DFT results

According to r2SCAN with spin–orbit coupling, Ca2GaF7 (Pnma) has a spin-orbit-induced spin splitting in the valence band of 0.00 meV, a spin-splitting coefficient αVB of 0.00 eV Å, a SOC-induced conduction-band spin splitting of 0.00 meV and a SOC-induced spin-splitting parameter α (conduction band) of 0.00 eV Å.